{"compound": "the reaction MoH2Cp2* + O* → MoH2(Cp)* + cyclo[CH(O)CHCHCHCH]* on Mo(321) precovered with 10.8 O per nm²", "system": "1.67 nm² cell", "method": "rev-vdW-DF2", "remark": "the barrier may be far too high, as the path may not begin at the reactant's lowest pose; the layer rearranges into a higher form than its reference, and a lower one may exist; the barrier may be too low, as DFT didn't follow the whole path; DFT didn't follow the whole path", "Mo-C distance in the transition state (breaking bond) [Å]": 2.54, "C-O distance in the transition state (forming bond) [Å]": 1.73, "magnitude of the transition state's imaginary frequency (rigid slab) [cm-1]": 338, "net Bader charge on the adsorbate in the transition state [e]": -1.66, "zero-point correction to the forward barrier [eV]": 0.01}